DFT results

Calculations on an O atom (bonded to 3 Ga; 2.82 Å from the defect) at an O vacancy (charge 0; the missing O was bonded to 4 Ga; nearest metals Ga at 1.4 Å, Ga at 2.0 Å, Ga at 2.1 Å, Ga at 2.2 Å and Ga at 3.4 Å) in amorphous Ga2O3 with r2SCAN meta-GGA (remark: such values missed their lab check; a learned potential made the glass; the sign means little, as η is near 1) yield a C_Q(¹⁷O) of 4.33 MHz and an asymmetry parameter of the nuclear quadrupole interaction of 0.94.
With LAK on r2SCAN geometries, we obtain for an O atom (bonded to 2 In and 2 Ga; 3.15 Å from the defect) at interstitial H (charge -1; as a hydroxyl; nearest metals Zn at 2.6 Å, In at 2.6 Å, In at 2.7 Å, Ga at 3.0 Å and In at 3.4 Å) in amorphous InGaZnO4 (cooled at 270 K/ps) (remark: such values missed their lab check; a learned potential made the glass; metals trap two of the electrons, and in HSE06 such forms are almost never as stable as charge +1) a C_Q(¹⁷O) of 2.88 MHz.